stillwellite-type BBaO₅P, (101̄0) surface, outermost layer a half-occupied layer of O, subsurface a half-occupied layer of O and BaP | r²SCAN | out-of-plane displacement of outer oxygen atoms (positive away from the slab centre): -0.14 Å
Co20Al3B6 (space group Fm-3m), (100) surface, ending in half a plane of Al over B | r²SCAN | out-of-plane displacement of outer aluminum atoms (positive away from the slab centre): -0.28 Å
HfO₅SrV (space group C2/c), (100) surface, outermost layer O, subsurface O and SrHfVO | r2SCAN+U | out-of-plane displacement of outer oxygen atoms (positive away from the slab centre): -0.10 Å
Al₄Ba₃Pt₄ (space group Cmcm), (100) surface, outermost layer Ba, subsurface Pt | r²SCAN | out-of-plane displacement of outer barium atoms (positive away from the slab centre): -0.18 Å